DFT results

| Crystal | Space group | System | Method | Remark | Result |
|---|---|---|---|---|---|
| zinc-blende GaSb | F-43m | Be on Ga's site next to Ga on Sb's site, charge -1, C3v symmetry, local vibrational mode: the highest of 2 found about its light atoms, 2-fold degenerate | HSE06 at r2SCAN's lattice | - | harmonic vibrational frequency (64-site supercell, single k-point) 510 1/cm |
| α-cristobalite SiO2(101) with 4.9 single silanols per nm² | - | band of the bend of CH bonded to two C and Hf (mixed with the C-C stretch of CH bonded to two C and Hf; the 3rd highest in wavenumber of 6 such; 4 modes per cell) at the reacting site before the step O-Hf(C5H5)2Cl* + H2O → O-Hf(C5H5)2(OH)* + HCl (earlier: HfCp2Cl2 binds at O-H and loses Cl as HCl), 1.6 nm² cell | rev-vdW-DF2 | such values missed their lab check in r2SCAN+rVV10 | harmonic freq. (intensity-weighted avg.) 1057 1/cm |
| amorphous Si3N4 with 4.3 NH2 and 4.3 NH per nm² | - | band of the antisymmetric N-H stretch of hydrogen-bonded NH2 bonded to Si (one mode per cell) at the reacting site after the step N-H* + Hf(NMe2)4 → N-Hf(NMe2)3* + HNMe2, 1.2 nm² cell | rev-vdW-DF2 | such values missed their lab check in r2SCAN+rVV10; one small patch, and a learned potential made the glass; the product may have lower forms | harmonic frequency 3524 1/cm |
| bare Ru(0001) | - | band of the symmetric C-H stretch of CH3 bonded to N (one mode per cell) at the reacting site after the step NMe2* → NMe* + CH3* (earlier: NMe2 is adsorbed alone), 1.0 nm² cell | rev-vdW-DF2 | such values missed their lab check in r2SCAN+rVV10; the product may have lower forms | harmonic frequency 2900 1/cm |
| 3C-SiC | F-43m | B on Si's site next to C on Si's site, 3C polytype, charge +1, Cs symmetry, local vibrational mode: the highest of 6, mainly a stretch of C-C | RPBE at r2SCAN's lattice | the structure may be metastable in r2SCAN | harmonic vibrational frequency 1013 1/cm |
| Pt(111) (clean) | - | band of the antisymmetric Pt-O stretch of O bonded to three Pt (2 modes per cell) at the reacting site after the step RuO4 → RuO3* + O*, 1.1 nm² surface cell | r2SCAN+rVV10 | such values missed their lab check in r2SCAN+rVV10; the product may have lower forms | harmonic freq. (intensity-weighted avg.) 408 1/cm |
| wurtzite gallium(III) nitride | P6$_3$mc | pair made of a Si dopant on a Ga site and a Ca dopant on a Ga site (SiGa–CaGa), charge 0, C1 symmetry, local vibrational mode: the 9th highest of 9, in a phonon gap | DFT-r2SCAN | its lab check passed, but had no case like this | harmonic vibrational frequency 396 1/cm; harmonic LVM frequency ω with ³⁰Si instead of ²⁸Si as the defect Si atom 390 1/cm; mode wavenumber in the harmonic approximation (one N 1.80 Å from the defect's Si labelled as ¹⁵N rather than ¹⁴N) 394 1/cm |
| bare AlN(10-10) | - | band of the C-H stretch of CH3 bonded to N (the 4th highest in wavenumber of 6 such; 2 modes per cell) at the reacting site after the step Hf(NMe2)4 → Hf(NMe2)3* + NMe2*, 0.9 nm² cell | rev-vdW-DF2 | the product may have lower forms | harmonic freq. (intensity-weighted avg.) 2934 1/cm |
| Mo(110) (clean) | - | band of the antisymmetric Mo-C stretch of C bonded to three Mo, O and W (the 3rd highest in wavenumber of 3 such; one mode per cell) at the reacting site after the step W(CO)6 → W(CO)5* + CO*, 1.1 nm² surface cell | rev-vdW-DF2 | such values missed their lab check in r2SCAN+rVV10; the product may have lower forms | harmonic frequency 324 1/cm |
| boron nitride (BN) | F$\bar{4}$3m | pair made of H at an interstitial site and a missing N atom (H$_{\mathrm{i}}$–V$_{\mathrm{N}}$), charge +1, nearly C3v symmetry, local vibrational mode: the only one, mainly a stretch of B-H | RPBE at r2SCAN's lattice | - | harmonic vibrational frequency 2153 1/cm |
| cubic yttria | Ia$\bar{3}$ | O interstitial (O$_{\mathrm{i}}$), charge 0, C1 symmetry, local vibrational mode: the only one, mainly a stretch of O-O | DFT-r2SCAN | its lab check passed, but had no case like this | harmonic vibrational frequency 922 1/cm; harmonic wavenumber after ¹⁶O → ¹⁸O isotopic substitution of the defect's oxygen 902 1/cm; harmonic vibrational frequency with one ¹⁶O atom 1.48 Å from the defect's O replaced by ¹⁸O 892 1/cm |
| dimerized 2×1 (100) surface of Si$_{0.5}$Ge$_{0.5}$ with one hydrogen atom chemisorbed on each dimer atom | - | band of the C-C stretch of CH3 bonded to C (mixed with the N-C stretch of CH2 bonded to C and N; the lower in wavenumber of 2 such; 2 modes per cell) at the reacting site after the step Si-H* + Hf(NEtMe)4 → Si-Hf(NEtMe)3* + HNEtMe, 1.2 nm² surface cell | DFT-PBEsol | one random arrangement of the alloy; the product may have lower forms | harmonic freq. (intensity-weighted avg.) 883 1/cm |
| amorphous InGaZnO4 with 6.9 OH per nm² | - | band of the bend of OH bonded to Hf and In (the lower in wavenumber of 2 such; one mode per cell) at the reacting site after the step O-HfCl3* + H2O → O-HfCl2(OH)* + HCl (earlier: HfCl4 binds at O-H and loses Cl as HCl), 1.2 nm² cell | DFT-PBEsol | such values missed their lab check in r2SCAN+rVV10; one small patch, and a learned potential made the glass; other bonds also changed, which the equation doesn't show; the product may have lower forms; less sure, as it couples to atoms that were held | harmonic frequency 447 1/cm |
| HfO$_2$($\bar{1}$11) (monoclinic, hydroxylated, terminal OH 2.3/nm², bridging OH 2.3/nm²) | - | band of the Mo-C stretch of C bonded to Mo and O (the higher in wavenumber of 2 such; one mode per cell) at the reacting site after the step Mo(CO)6 → Mo(CO)5* + CO, 1.3 nm² surface cell | r2SCAN+rVV10 | such values missed their lab check in r2SCAN+rVV10; the product may have lower forms | harmonic frequency 480 1/cm; harmonic frequency of the deuterated isotopologue (D replacing H) 480 1/cm |
| hydroxylated h-La$_2$O$_3$(0001) slab carrying 10.0 OH groups per nm² | - | band of the antisymmetric La-O stretch of O bonded to Hf and three La (mixed with the Hf-O stretch of OH bonded to Hf and two La; skeletal bend at La bonded to eight O; one mode per cell) at the reacting site before the step O-HfCl3* + H2O → O-HfCl2(OH)* + HCl (earlier: HfCl4 binds at O-H and loses Cl as HCl), 1.2 nm² surface cell | r2SCAN+rVV10 | such values missed their lab check in r2SCAN+rVV10; one of several forms of this termination | harmonic frequency 427 1/cm; harmonic frequency of the deuterated isotopologue (D replacing H) 415 1/cm |
| zinc-blende ZnTe | - | pair made of a missing Zn atom and a Cl dopant on a Te site (VZn–ClTe), charge -1, C3v symmetry, local vibrational mode: the only one, mostly of atoms other than the defect's Cl, in a phonon gap | PBEsol at r2SCAN's lattice | its lab check passed, but had no case like this | harmonic vibrational frequency (64-site supercell, single k-point) 145 1/cm |
| hydroxylated α-Al$_2$O$_3$(0001) with a bridging OH density of 15.3 nm⁻² | - | band of the O-H stretch of weakly hydrogen-bonded OH bonded to two Al (the higher in wavenumber of 2 such; one mode per cell) at the reacting site before the step O-SiMe3* + Al2Me6 → O-Al2Me5* + SiMe4 (earlier: SiMe3(NMe2) binds at O-H and loses NMe2 as HNMe2), 1.4 nm² surface cell | r2SCAN+rVV10 | such values missed their lab check in r2SCAN+rVV10 | harmonic frequency 3890 1/cm; harmonic frequency of the deuterated isotopologue (D replacing H) 2831 1/cm |
| otherwise clean Si(001)-2×1 whose top layer is Ge | - | band of the bend of SiH bonded to two Ge and Si (one mode per cell) at the reacting site after the step SiH2* → SiH* + H* (bridging neighbouring atoms of two dimers in one row (Ge and Ge)), 2.4 nm² surface cell | rev-vdW-DF2 | the product may have lower forms | harmonic frequency 579 1/cm |
| clean Ge(100)-p(2×2) with buckled dimers | - | band of the N-C stretch of CH2 bonded to C and N (2 modes per cell) at the reacting site after the step Hf(NEtMe)4 → Hf(NEtMe)3* + NEtMe*, 1.3 nm² surface cell | rev-vdW-DF2 | the product may have lower forms | harmonic freq. (intensity-weighted avg.) 819 1/cm |
| zincite (zinc(II) oxide) | - | pair made of a missing Zn atom and an Al dopant on a Zn site (VZn–AlZn), charge -1, C1 symmetry, local vibrational mode: the 3rd highest of 7 found about its light atoms | PBEsol at r2SCAN's lattice | its lab check passed, but had no case like this; the defect has a further local mode, which wasn't calculated | harmonic vibrational frequency 648 1/cm |
| Rh(111) (clean) | - | band of the symmetric C-H stretch of CH3 bonded to Al (one mode per cell) at the reacting site before the step Cl* + AlMe2* → AlMe2Cl (earlier: AlMe2Cl monomer dissociates at its bond to Cl), 1.0 nm² surface cell | r2SCAN+rVV10 | such values missed their lab check in r2SCAN+rVV10 | harmonic frequency 3008 1/cm; Morse estimate of the anharmonic vibrational wave number 2879 1/cm; harmonic frequency of the deuterated isotopologue (D replacing H) 2158 1/cm |
| zinc-blende indium(III) phosphide | F$\bar{4}$3m | pair made of a Se dopant on a P site and a P-on-In antisite (SeP–PIn), charge +1, C3v symmetry, local vibrational mode: the highest of 5, 2-fold degenerate | HSE06 at r2SCAN's lattice | - | harmonic vibrational frequency (64-site supercell, single k-point) 403 1/cm |
| zinc-blende gallium(III) phosphide | - | pair made of a missing P atom and a N dopant on a P site (VP–NP), charge -1, C1 symmetry, local vibrational mode: the 2nd highest of 3 | PBEsol at r2SCAN's lattice | - | harmonic vibrational frequency (64-site supercell, single k-point) 483 1/cm |
| monoclinic zirconium dioxide | - | pair made of a Ga dopant on a Zr site and a C dopant on an O site (GaZr–CO), charge +2, at a 3-fold site of O, C1 symmetry, local vibrational mode: the 2nd highest of 2, mainly a stretch of O-C | RPBE at r2SCAN's lattice | its lab check passed, but had no case like this | harmonic vibrational frequency 1161 1/cm |
| bare W(110) | - | band of the Mo-C stretch of C bonded to Mo and O (mixed with the skeletal bend at C bonded to Mo and O; 2 modes per cell) at the reacting site after the step Mo(CO)6 → Mo(CO)5* + CO*, 1.1 nm² cell | r2SCAN+rVV10 | such values missed their lab check in r2SCAN+rVV10; the product may have lower forms | harmonic freq. (intensity-weighted avg.) 425 1/cm |
| Ir(111) with fcc-site O at one-quarter-monolayer coverage in a (2×2) arrangement | - | band of the umbrella of CH3 bonded to C (mixed with the C-C stretch of CH bonded to two C and Ru; bend of CH bonded to two C and Ru; one mode per cell) at the reacting site after the step Ru(EtCp)2 → C14H17Ru* + H* (Ru(EtCp)2 dissociates at a C-H bond of an ethyl's CH3), 1.0 nm² surface cell | DFT-PBEsol | such values missed their lab check in r2SCAN+rVV10; the product may have lower forms | harmonic frequency 1335 1/cm |
| c-indium(III) oxide | - | pair made of a Ga dopant on an In site and a C dopant on an O site (GaIn–CO), charge +4, C1 symmetry, local vibrational mode: the 2nd highest of 3 found about its light atoms | PBEsol at r2SCAN's lattice | its lab check passed, but had no case like this; the defect has a further local mode, which wasn't calculated | harmonic vibrational frequency 1356 1/cm |
| Cu(111) (clean) | - | band of the N-C stretch of C bonded to two C and N (mixed with the C-C stretch of CH bonded to two C; one mode per cell) at the reacting site after the step aniline → NHPh* + H* (aniline dissociates at a bond to H), 0.9 nm² surface cell | r2SCAN+rVV10 | such values missed their lab check in r2SCAN+rVV10; the product may have lower forms | harmonic frequency 1238 1/cm; harmonic frequency of the deuterated isotopologue (D replacing H) 1181 1/cm |